Calculated properties

formula  symmetry  system  method  remark  work function [eV]
Nb₂WVO₈ (010)  Cmm2  slab thickness = 3.4 Å  HSE03  not the ground state; doubtful: this k-mesh is coarse for a metal  4.66
GaSe  -  neutral Ga-on-Se antisite in a sheet, 36-atom cell  DFT-PBEsol  doubtful  5.01